DFT results

Rb2CrCl2Br2 (I4/mmm, #139), spins ferromagnetic
functional: MVS
calculated band gap: 0.00 eV

Li4Sr4Bi3Sb (I4mm, #107), +1.5% uniaxial strain along [100]
functional: GLLB-SC
calculated band gap: 1.71 eV

CeAsSb (P4/nmm, #129)
functional: HSE12s+SOC
calculated band gap: 0.00 eV

karelianite (vanadium trioxide), +2.25% shear strain between [0001] and [11-20]
functional: optB88-vdW
calculated band gap: 0.00 eV
expt.: unstrained V2O3 (phase not stated): band gap 0.6 eV (approximate, insulating phase below about 150 K)